Calculated properties

According to SevenNet-0 (machine-learned potential), Pd$_{5}$PtAs (P4/mmm) has a volume of 16.2 Å3/atom. At the DFT-r2SCAN level, ScBiO$_{3}$ (R3c) shows an elastic stiffness c44 of 42.18 GPa, a highest Γ-point phonon frequency of the simulation cell of 664.1 cm⁻¹, a ν$_{H}$ of 0.297, an aggregate compressional wave velocity V$_{P}$ of 4.607 km/s, a transverse wave speed c$_{T}$ in a polycrystalline solid of 2.476 km/s and a Debye temperature from elastic constants of 343.0 K. At the EAM (force field) level, WTiZr (Imma) (remark: doubtful: it relaxed to a cell whose proportions differ from the given one's by over 8%) shows a compression modulus of 155 GPa. At the DFT-PBEsol level, Ag$_{3}$As (Pm-3m) shows an enthalpy of formation of 0.42 eV atom⁻¹.